hexagonal Hf2Zr3Sb3 [P63/mcm, No. 193], hafnium-site tantalum, substituted fraction x = 1/8 by PET-OMAD-S (machine-learned potential) → ΔE_sub 0.85 eV
cubic NbCoCuIn [F-43m, No. 216], cobalt-site gallium, substituted fraction x = 1/8 by HSE06 (remark: doubtful: it includes the strain energy of another functional's geometry) → ΔE_sub 0.83 eV